DFT (PBEsol) predicts that the band of the antisymmetric deformation of CH3 bonded to Si (6 modes per cell) at the reacting site after the step O-H* + SiMe3(NMe2) → O-SiMe3* + HNMe2 on α-cristobalite SiO2(101) with a single-silanol density of 4.9 nm⁻² (computational cell 1.6 nm² in area) (remark: not checked against measurements; the product may have lower forms; rough, from few k-points) has a per-cell infrared absorption intensity summed over x and y in the surface plane of 9.0 km/mol.
DFT (PBEsol) gives the band of the Ga-O stretch of OH bonded to two Ga (the higher in wavenumber of 2 such; one mode per cell) at the reacting site after the step O-GaMe2* + H2O → O-GaMe(OH)* + CH4 (earlier: GaMe3 binds at O-H and loses Me as CH4) on amorphous InGaZnO4 with 6.9 OH per nm² (1.2 nm² cell) (remark: not checked against measurements; one small patch, and a learned potential made the glass; the product may have lower forms; rough, from few k-points) a per-cell infrared absorption intensity summed over x and y in the surface plane of 78 km/mol.
r2SCAN+rVV10 gives the band of the rock of CH3 bonded to N (mixed with the N-C stretch of CH2 bonded to C and N; rock of CH3 bonded to C; the higher in wavenumber of 2 such; 3 modes per cell) at the reacting site after the step O-H* + Hf(NEtMe)4 → O-Hf(NEtMe)3* + HNEtMe on Ge(100)-(2×1), with one OH and one H on each dimer, and every OH on the same side of the row (1.3 nm² cell) (remark: not checked against measurements; the product may have lower forms) an infrared intensity per cell for polarization perpendicular to the surface of 8.3 km/mol.
r2SCAN+rVV10 predicts that the band of the Al-C stretch of CH3 bonded to Al and Ru (mixed with the symmetric Ru-O stretch of O bonded to Al and three Ru; Al-C stretch of CH3 bonded to Al; the lower in wavenumber of 2 such; one mode per cell) at the reacting site after the step AlMe3 → AlMe2* + Me* on ruthenium(0001) carrying a quarter monolayer of oxygen in hcp hollows, (2×2) (computational cell 1.0 nm² in area) (remark: not checked against measurements; the product may have lower forms) has an infrared intensity per cell for polarization perpendicular to the surface of 7.0 km/mol.
DFT (PBEsol) gives the band of the rock of CH2 bonded to C and Ir (mixed with the rock of CH3 bonded to C; one mode per cell) at the reacting site after the step ZnEt2 → ZnEt* + Et* on bare iridium (111) substrate (computational cell 1.0 nm² in area) (remark: not checked against measurements; the product may have lower forms) an infrared intensity per cell for polarization perpendicular to the surface of 0.0 km/mol.
r2SCAN+rVV10 predicts that the band of the C-H stretch of CH bonded to two C and three W (one mode per cell) at the reacting site after the step RuCp2 → Ru(C5H5)* + C5H5* on bare tungsten (110) substrate (computational cell 1.1 nm² in area) (remark: not checked against measurements; the product may have lower forms) has an infrared intensity per cell for polarization perpendicular to the surface of 0.3 km/mol.
rev-vdW-DF2 gives the band of the rock of CH3 bonded to N (mixed with the bend of CH bonded to two C and Hf; antisymmetric N-C stretch of CH3 bonded to N; the 2nd highest in wavenumber of 3 such; 8 modes per cell) at the reacting site after the step HfCp(NMe2)3 → Hf(C5H5)(NMe2)2* + NMe2* on adsorbate-free Si(100) with tilted dimers in a p(2×2) arrangement (computational cell 1.2 nm² in area) (remark: not checked against measurements; the product may have lower forms) an infrared intensity per cell for polarization perpendicular to the surface of 1.9 km/mol.
r2SCAN+rVV10 gives the band of the rock of CH3 bonded to three Mo (the higher in wavenumber of 2 such; one mode per cell) at the reacting site after the step NMe2* → NMe* + CH3* (earlier: NMe2 is adsorbed alone) on bare molybdenum (110) substrate (computational cell 1.1 nm² in area) (remark: not checked against measurements; the product may have lower forms) an infrared intensity per cell for polarization perpendicular to the surface of 0.0 km/mol.
DFT (PBEsol) gives the band of the antisymmetric deformation of CH3 bonded to O (mixed with the antisymmetric deformation of CH3 bonded to C; 2 modes per cell) at the reacting site after the step N-H* + Hf(MeCp)2Me(OMe) → N-Hf(MeCp)2(OMe)* + CH4 on β-Si3N4(0001) with 6.0 NH2/nm² and 6.0 NH/nm² (computational cell 1.5 nm² in area) (remark: not checked against measurements; the product may have lower forms) an infrared intensity per cell for polarization perpendicular to the surface of 4.0 km/mol.
DFT (PBEsol) predicts that the band of the bend of OH bonded to Hf (one mode per cell) at the reacting site before the step O-H* + InMe3 → O-InMe2* + CH4 on hydroxylated monoclinic HfO2(-111), with 2.3 terminal OH and 2.3 bridging OH per nm² (1.3 nm² cell) (remark: not checked against measurements; rough, from few k-points) has a per-cell infrared absorption intensity summed over x and y in the surface plane of 86 km/mol.
rev-vdW-DF2 gives the band of the umbrella of CH3 bonded to C (one mode per cell) at the reacting site after the step O-H* + Si(nPr)Cl3 → O-Si(nPr)Cl2* + HCl on hydroxylated α-Al2O3(0001) slab bearing 15.3 bridging OH per square nanometer of surface (computational cell 1.4 nm² in area) (remark: not checked against measurements; the product may have lower forms) an infrared intensity per cell for polarization perpendicular to the surface of 0.1 km/mol.
DFT (PBEsol) predicts that the band of the In-Cl stretch of Cl bonded to In (one mode per cell) at the reacting site after the step MoO2Cl2 → MoO2Cl* + Cl* on bare (110) facet of InAs (computational cell 1.6 nm² in area) (remark: not checked against measurements; the product may have lower forms) has an infrared intensity per cell for polarization perpendicular to the surface of 5.5 km/mol.
r2SCAN+rVV10 gives the band of the antisymmetric C-H stretch of CH3 bonded to N (the lower in wavenumber of 2 such; 8 modes per cell) at the reacting site after the step O-H* + Hf(NMe2)4 → O-Hf(NMe2)3* + HNMe2 on Si0.5Ge0.5(100) with OH at each dimer's Si site and H at its Ge site, arranged on alternate sides of the dimer row (computational cell 1.2 nm² in area) (remark: not checked against measurements; one random arrangement of the alloy; the product may have lower forms) an infrared intensity per cell for polarization perpendicular to the surface of 160 km/mol.